Al2FeLiO6 [C2/m], (010) facet, 4.2-Å-thick slab
functional: HSE06
remark: not the ground state
surface formation energy: 1.58 J/m2

Pd2ZrSb [P6_3/mmc], (10-10) facet, 7.7-Å-thick slab
functional: PBEsol
workfunction: 4.03 eV

ordered Zr0.75Ti0.25Pd3 [P-3m1]
functional: EAM (force field)
V/N: 16.8 Å³ per atom

Ni2Ba3O6 [I4/mmm]
functional: r2SCAN
D(E) averaged from about 0.4 eV below to about 0.4 eV above EF: 0.533 states/eV per atom
spin polarization ratio near the Fermi energy: 25.88 %
largest local spin magnetic moment μ_spin: 0.954 μ_B